[r²SCAN+rVV10] V₂P₄S₁₃ (P1̄): CBM effective mass = 43.00 m_0
[r²SCAN] Li₂SrCrN₃ (lithium strontium chromium nitride) (Pbca): CBM effective mass = 4.30 m_0
[r²SCAN] Ba₄HfTi₃O₁₂ (barium hafnium titanium oxide) (I4mm): CBM effective mass = 0.75 m_0
[r²SCAN] LiBaAcO3 (Cmcm): CBM effective mass = 0.62 m_0
[r²SCAN+rVV10] SnOF2 (Pca21): CBM effective mass = 0.44 m_0
[r²SCAN+rVV10] Fr₂YbI₄ (francium ytterbium iodide) (I4/mmm): CBM effective mass = 0.34 m_0
[r²SCAN] K₂MnCr₂S₆ (potassium manganese chromium sulfide) (C2/m): CBM effective mass = 2.50 m_0
[r²SCAN+rVV10] BiAsTeSe₂ (R3m): CBM effective mass = 0.14 m_0